First-principles data

## RePt3SSe7 (P3m1)
GFN1-xTB (tight binding) results
density of states N(E) averaged over approximately E_F ± 0.4 eV: 0.782 states/eV per atom

## molybdenum dioxide (MoO2) (Fd-3m)
GGA-PBEsol results
density of states N(E) averaged over approximately E_F ± 0.4 eV: 0.617 states/eV per atom
polycrystalline shear modulus in the Voigt-Reuss-Hill approximation: 32.12 GPa
Young's modulus E in the Hill approximation: 87.67 GPa
elastic constant C11: 160.9 GPa
elastic constant C12: 81.39 GPa
elastic constant C44: 27.85 GPa

## MnFeCo (I4mm)
GGA-PBEsol results
density of states N(E) averaged over approximately E_F ± 0.4 eV: 1.462 states/eV per atom
largest local magnetic moment (spin contribution): 1.779 μ_B

## Zr2Pt3Se10 (P-3m1)
GFN1-xTB (tight binding) results
remark: doubtful: it relaxed to a cell whose proportions differ from the given one's by over 8%
density of states N(E) averaged over approximately E_F ± 0.4 eV: 0.528 states/eV per atom

## YMn2GeC (Cmcm), spin-restricted
optB86b-vdW results
density of states N(E) averaged over approximately E_F ± 0.4 eV: 0.966 states/eV per atom

## Cu12AlZnBi2 (P-6m2), -2.4% uniaxial strain along [11-20]
BLYP results
density of states N(E) averaged over approximately E_F ± 0.4 eV: 0.302 states/eV per atom

## Lu2Ni12P7 (P-6), +3% biaxial strain in the (0001) plane
optB88-vdW results
density of states N(E) averaged over approximately E_F ± 0.4 eV: 0.553 states/eV per atom

## CsBiRe2O8 (P-3m1), +3% (0001) biaxial strain, out-of-plane dimension fixed
DFT-LDA results
density of states N(E) averaged over approximately E_F ± 0.4 eV: 0.480 states/eV per atom

## manganese gallium nitride (Mn3GaN) (Pm-3m), ferromagnetic configuration
GGA-PBE results
density of states N(E) averaged over approximately E_F ± 0.4 eV: 0.731 states/eV per atom
spin polarisation in the vicinity of the Fermi level: -18.38 %
largest local magnetic moment (spin contribution): 0.934 μ_B
experiment: Mn3GaN (cubic, Pm-3m): ordered moment = 2.34 μB (for Mn, 4.2 K)

## Hf3Nb5N8 (Fmm2)
GGA-PBEsol results
remark: doubtful: the average over energy may be far from the value at the Fermi level itself, and can even change the other way
density of states N(E) averaged over approximately E_F ± 0.4 eV: 0.332 states/eV per atom

## Mo3TiS8 (P-6m2)
GGA-PBEsol results
density of states N(E) averaged over approximately E_F ± 0.4 eV: 0.143 states/eV per atom

## Cd7SSe3Te3 (Cm)
vdW-DF-cx results
density of states N(E) averaged over approximately E_F ± 0.4 eV: 0.321 states/eV per atom

## ordered Zr0.375Hf0.625Si (Pmm2), P = 2 GPa
vdW-DF results
density of states N(E) averaged over approximately E_F ± 0.4 eV: 0.450 states/eV per atom

## CsCl-type PdMn, +3% (110) biaxial strain, out-of-plane dimension fixed
GGA-PBEsol results
density of states N(E) averaged over approximately E_F ± 0.4 eV: 0.591 states/eV per atom
largest local magnetic moment (spin contribution): 3.881 μ_B
average in-plane normal stress (+ tensile, − compressive): 8.376 GPa
experiment: unstrained PdMn (CuAuI type, P4/mmm): ordered moment = 4.4 μB (for Mn, 298 K, neutron diffraction)

## WMo2ReS8 (Pmm2)
GFN1-xTB (tight binding) results
remark: doubtful: it relaxed to a cell whose proportions differ from the given one's by over 8%
density of states N(E) averaged over approximately E_F ± 0.4 eV: 0.216 states/eV per atom

## W2Re2Se7Te (Pm)
PBE+D3(BJ) results
density of states N(E) averaged over approximately E_F ± 0.4 eV: 0.172 states/eV per atom

## ordered HfTa1.5Nb0.5N3 (P-6m2)
GGA-PBEsol results
density of states N(E) averaged over approximately E_F ± 0.4 eV: 0.265 states/eV per atom

## WHf2SiO8 (P3m1), P = 2 GPa
optB88-vdW results
density of states N(E) averaged over approximately E_F ± 0.4 eV: 0.362 states/eV per atom

## ordered LiGaS0.75Se1.25 (P3m1), in the In4Ga4S3Se5 lattice
DFT-LDA results
density of states N(E) averaged over approximately E_F ± 0.4 eV: 0.293 states/eV per atom

## ZnMnTe2 (Pmmm)
DFT-LDA results
density of states N(E) averaged over approximately E_F ± 0.4 eV: 0.433 states/eV per atom
largest local magnetic moment (spin contribution): 3.694 μ_B

## ordered Hf0.5Zr0.5N (P-6m2), P-6m2 ordering, 17% unlike pairs
DFT-LDA results
remark: doubtful: the k-mesh, or the interpolation on it, may be too coarse
density of states N(E) averaged over approximately E_F ± 0.4 eV: 0.265 states/eV per atom

## Pt2CdSe3 (P-3m1)
r2SCAN meta-GGA results
density of states N(E) averaged over approximately E_F ± 0.4 eV: 0.139 states/eV per atom

## HfMo3Te8 (Pm)
rVV10 results
density of states N(E) averaged over approximately E_F ± 0.4 eV: 0.519 states/eV per atom

## VSeS (P-6m2)
PBE+D3(BJ) results
density of states N(E) averaged over approximately E_F ± 0.4 eV: 0.496 states/eV per atom
spin polarisation in the vicinity of the Fermi level: -13.83 %
largest local magnetic moment (spin contribution): 0.690 μ_B